- AgCd₂AlO₄ [#121], at 300 K: DFT-r2SCAN lattice thermal conductivity 1.2 W m-1 K-1, isotope-pure lattice thermal conductivity (LTC) 1.2 W m-1 K-1, lattice thermal conductivity at a grain size of 100 nm 1.1 W m-1 K-1, phonon thermal diffusivity Dph 0.50 mm²/s, isochoric heat capacity per unit volume 2.31 MJ/(m³ K), heat-capacity-weighted anharmonic phonon linewidth as a percentage of frequency 7.8
- 3R-Nb₂CS₂: r2SCAN+rVV10 nearest-neighbour bond length d(Nb–C) 2.24 Å, nearest-neighbour bond length d(Nb–S) 2.49 Å